Simulation summary

| Crystal | Space group | Case | Functional | Remark | Highest zone-center phonon [cm⁻¹] |
|---|---|---|---|---|---|
| ordered Cs0.5K0.5HCl2 | I422 | - | SevenNet-0+D3(BJ) (machine-learned potential) | without LO-TO splitting | 809 |
| YCaS2 | P4/mmm | - | PBEsol | without LO-TO splitting | 308 |
| Al4Sb3Se | Pmm2 | on the lattice of Sc4Sb3Se | HSE06 | without LO-TO splitting | 250 |
| Ti6N | P-31m | - | HSE06 | without LO-TO splitting | 560 |
| LaBa2AsO6 | C2/m | - | r2SCAN | without LO-TO splitting | 737 |
| GaGe5 | P-6m2 | - | PBEsol | without LO-TO splitting | 141 |
| CoB (cobalt monoboride) | Pnma | +1.5% biaxial strain in the (010) plane | MACE-MPA-0 (machine-learned potential) | without LO-TO splitting | 687 |
| HfPt4Se9Te | P3m1 | +1.6% biaxial strain in the (0001) plane | rVV10 | without LO-TO splitting | 209 |
| Pb2O3 (lead sesquioxide) | P21/c | - | r2SCAN | without LO-TO splitting | 565 |
| CdSiN2 | I-42d | at 4 GPa | PBEsol | without LO-TO splitting | 917 |
| LiSO3F (lithium fluorosulfonate) | C2/m | +0.75% biaxial strain in the (001) plane | r2SCAN+D3(BJ) | without LO-TO splitting | 1341 |
| Mg3PCl3 | Pm | - | PBEsol | without LO-TO splitting | 435 |
| Mn3Nb2Ta | P4/mmm | - | PBEsol | without LO-TO splitting | 301 |
| ordered Hf0.5Ti0.5Te2 | P2/m | at 4.5 GPa | rVV10 | without LO-TO splitting | 252 |
| ZrSr6Se8 | Fm-3m | - | PBEsol | without LO-TO splitting | 189 |
| AlCu2Ti | Fm-3m | +0.8% biaxial strain in the (001) plane | r2SCAN | without LO-TO splitting | 304 |